Simulation summary

Calculations on the reaction AlH3(NMe3) → AlH2(NMe3)* + H* (AlH3(NMe3) = trihydrido(trimethylamine)aluminium) at a full inhibitor layer of aniline (bound by aniline → C6H6N* + ½ H2; 1.9 per nm²), less one molecule per cell, on clean ruthenium (0001) surface (1.57 nm² cell) with r2SCAN+rVV10 yield a q_B(reacting Ru, TS) from Bader charge analysis of -0.49 e, a q_B(reacting Al, TS) from Bader charge analysis of 2.20 e and a q_B(reacting H, TS) from Bader charge analysis of -0.27 e.